DFT results

monoclinic Rb3La2PuO6 [C2/m, No. 12]
functional: r2SCAN+U
mean Rb Bader volume: 25.0 Å^3
mean La Bader volume: 19.4 Å^3
mean Pu Bader volume: 19.2 Å^3
mean O Bader volume: 16.6 Å^3

tetragonal MoSn2 [I4/mcm, No. 140]
functional: DFT-r2SCAN
heat of formation: 0.07 eV/atom

triclinic NaPuH2Br8 [P-1, No. 2]
functional: r2SCAN+rVV10
size of the H NMR quadrupolar coupling CQ: 0.123 MHz
highest-frequency H NQR line: 0.093 MHz

monoclinic SrSbS2I [P2_1/m, No. 11]
functional: r2SCAN+rVV10
electron effective mass along the b axis: 0.14 mₑ
electron effective mass at 12° from the c axis: 1.3 mₑ
conduction-band effective mass 12° off the bc-plane normal: 4.0 mₑ

monoclinic CaZnSi2O6 [C2/c, No. 15]
functional: DFT-r2SCAN
occupation n_3d per Zn atom: 9.9
band center ε_3d − E_VBM of occupied Zn states: -3.93 eV
occupation n_3p per Si atom: 0.9
band center ε_3p − E_VBM of occupied Si states: -4.14 eV
occupation n_2p per O atom: 5.3
band center ε_2p − E_VBM of occupied O states: -2.36 eV

Ag2MgO4 [I41/a]
functional: DFT-r2SCAN
Bader partial charge averaged over Ag sites: 1.12 e
Bader partial charge averaged over Mg sites: 1.78 e
Bader partial charge averaged over O sites: -1.01 e

orthorhombic BaCo2O4 [Pmmn, No. 59]
functional: r2SCAN+U
electron DOS effective mass: 1.1 mₑ
CB effective density of states at 300 K: 2.8e+19 cm⁻³
energy offset of the second conduction band from the first: 0.12 eV
effective mass of a hole (m*h): 3.3 mₑ
density of states effective mass of holes: 9.5 mₑ
effective density of states for holes at T = 300 K: 7.3e+20 cm⁻³

monoclinic TaSe2 [Pm, No. 6]
functional: r2SCAN+rVV10
rigidity modulus: 29.6 GPa
Young's modulus of elasticity: 73.5 GPa
negative ratio of transverse to axial strain: 0.24
ρ: 8.40 g cm⁻³
K: 36.0 GPa
universal elastic anisotropy (AU): 4.6
measured: TaSe2 (2H, P63/mmc): density = 8.669 g/cm³; TaSe2 (phase not stated): bulk modulus = 44 GPa

AgCrTiS4 [P2/m]
functional: r2SCAN shifted to the HSE06 gap
n(589 nm) at 36° from the a axis: 3.24
RI at 589 nm (along b): 3.08
refractive index (589 nm, 34° from c): 3.70

NaTiI4 [P2/m]
functional: r2SCAN+U+rVV10 shifted to the HSE06 gap
static index of refraction (electronic only): 2.16
optical dielectric constant: 4.66
RI at 589 nm: 2.34
birefringence Δn at long wavelengths: 0.174
birefringence (λ = 589 nm): 0.287
energy at which direct absorption first reaches 1 per micrometre: 2.58 eV

rhombohedral BaLaPt2 [R-3m, No. 166]
functional: DFT-r2SCAN
atomic volume: 29.6 A^3/atom

orthorhombic LaIrGe [Pnma, No. 62]
functional: DFT-r2SCAN
real part of the dielectric constant at a wavelength of 633 nm: 1.6
imaginary permittivity ε″ at 633 nm: 14